First-principles data

[HSE06] ordered GeSe0.75S0.25 (space group P-1), N incorporated on the Se sublattice (N(Se)), an ordered alloy, on the 2i site with 3 Ge neighbours at a mean 2.56 Å: distance from the N atom to its nearest neighbour, Ge (charge 0) = 1.87 Å, displacement of the N atom from the lattice site (charge 0) = 0.52 Å, distance from the N atom to its nearest neighbour, Ge (charge -1) = 1.91 Å, displacement of the N atom from the lattice site (charge -1) = 0.50 Å